Ir (Fm-3m), dissolved Cu by PBEsol on r²SCAN geometries (remark: the same calculation in r2SCAN missed its lab check on differences between solutes) => Q_vac (equilibrium, from the most stable site) 4.31 eV
cubic copper (Cu) (Fm-3m), Ni in solid solution by r2SCAN (remark: this method missed its lab check on differences between solutes) => Q_vac (equilibrium, from the most stable site) 2.31 eV